Simulation summary

one O2 molecule on free-standing graphene with a divacancy, physisorbed; r2SCAN+rVV10 (remark: the molecule can also react with the sheet); max. atomic displacement (sheet) 0.01 Å; net spin moment 2 Bohr magnetons
F-terminated bixbyite Y2O3(111) (3.1 F nm⁻²), reaction Y* + 3 F* + PMe3(g) → Y vacancy + YF3(PMe3)(g) at a top Y atom (originally bonded to 3 O and 3 F), surface unit cell of 1.94 nm²; rev-vdW-DF2//r2SCAN+rVV10 (remark: not checked against measurements); overall reaction energy per removed atom 6.69 eV
the reaction TaBr5* → TaBr4* + Br* on Al-terminated Al3Ta(110) precovered with 17.2 Al per nm², 1.4 nm² cell; harmonic transition-state theory on optB88-vdW//rev-vdW-DF2 (remark: the same calculation in rev-vdW-DF2 missed its lab check on clean surfaces' barriers; the saddle has no imaginary mode on a rigid slab; may be too fast, as any rise to the separated fragments isn't counted); log10 kf(200 °C) in s⁻¹ 8.4; log10 kf(300 °C) in s⁻¹ 9.1; log10 kf(400 °C) in s⁻¹ 9.5; log10 of the reaction probability per incident gas molecule at 300 °C 0.0
α-Al2O3, nickel at an interstitial site, charge +2, spin 1, about S6 symmetry, nucleus: O with 4 Al at 1.90 to 2.08 Å and 1 Ni at 1.97 Å, 1.97 Å from the atom with the most spin, mean of 6 alike; DD-PBE0 on HSE06 geometries; isotropic part of the ¹⁷O hyperfine tensor -20.8 MHz; uniaxial hyperfine constant b of the oxygen-17 nucleus (A∥ = a + 2b) -6.38 MHz; CQ(¹⁷O) 2.11 MHz; site spin magnetisation (Voronoi-cell integration) 0.055 electrons
bare Cu(110) substrate, ordered monolayer of the phosphonic acid C4H11O3P (R-PO(OH)2 → RPO3H* + ½ H2, R = butyl), grafting density 4.46 molecules/nm², 2 per simulation cell; rev-vdW-DF2 (remark: this kind of calculation missed its lab check; such tilts were far too large); mean tilt angle θ of the tails relative to the surface normal 41 °
Si(111) with one Cl bonded to every outermost Si atom, etch step (*Si)2SiCl2 + F2(g) → (*Si)SiCl2F + *SiF (F2 breaking the Si-Si back bond; once the site has reacted with 1 Cl2), surface unit cell of 1.15 nm²; ωB97M-V//r2SCAN+rVV10 (remark: not checked against measurements; an adsorbed atom starts beneath the surface; includes the strain of a crowded layer); product energy with respect to the separated reactants -8.04 eV
amorphous Ga-Zn oxide (Ga:Zn = 5:1), Ga atom (bonded to 5 O; 3.38 Å from the defect) at an O vacancy with one H 2.9 Å away (charge -1; as H on metal; the missing O was bonded to 3 Ga; the metals nearest to the vacant site are Ga at 1.6 Å, Ga at 1.6 Å, Ga at 2.1 Å, Ga at 3.4 Å and Ga at 3.4 Å); HSE06 on r2SCAN geometries (remark: such values missed their lab check; a learned potential made the glass; metals trap two of the electrons); ⁷¹Ga quadrupole coupling constant (C_Q) 3.6 MHz
Sc(acac)3 adsorbed on Al/Sc-terminated Al3Sc(111) precovered with 2.5 CH3CH(CH2)CH3 per nm², 2.03 nm² cell, acac: acetylacetonate; optB88-vdW//rev-vdW-DF2 (remark: the same calculation in rev-vdW-DF2 missed its lab check on clean surfaces); adsorption energy ΔE_ads (exothermic negative) -2.84 eV; ΔE_ads relative to the clean surface (positive = weaker adsorption) 0.30 eV